Calculated properties

formula  space group  system  method  result
Ti2RhNi  P4/mmm  on the lattice of Sc2RhNi  r2SCAN  lowest optical phonon at the zone centre (negative if imaginary) 15.00 cm⁻¹
ordered HgS₀.₇₅Se₀.₂₅  P3m1  -  r2SCAN0+SOC  theoretical smallest direct gap 0.793 eV
ZrSn₃SSe₇  P3m1  -  r2SCAN+D3(BJ)  lowest optical phonon at the zone centre (negative if imaginary) 15.60 cm⁻¹
PtTe₅  P2/m  -  HSEsol  density of states within about 0.2 eV of the Fermi level 0.125 states/eV per atom; shear modulus (Hill average) 27.60 GPa; Young's modulus (Hill average) 68.48 GPa; Poisson's ratio (Hill average) 0.241; longitudinal speed of sound in a polycrystal 3.157 km/s; transverse speed of sound in a polycrystal 1.845 km/s
HfNbCu  P4/nmm  cell parameters taken from HfMoCu  PBEsol  theoretical band gap 0.0 eV
ordered Sn₀.₇₅Ge₀.₂₅O₂  Pmmm  -  mBJ  theoretical band gap 2.6 eV
Cu₂Al₂Te₃Se  C2  -  HISS  mean electron mass 0.22 m_e
Ir₅RhSi₄  C2/m  -  PBEsol  volume 14 Å³/atom
ScInS3  R3c  -  BLYP  energy of formation -1.3 eV/atom
TiAl3  Fmmm  -  LDA  density of states within about 0.4 eV of the Fermi level 0.469 states/eV per atom
BaCa₂PAs  P4mm  cell parameters taken from BaCa₂PSb  r2SCAN  lowest optical phonon at the zone centre (negative if imaginary) 21.81 cm⁻¹
antifluorite K2O  Fm-3m  -  WC  theoretical band gap 1.9 eV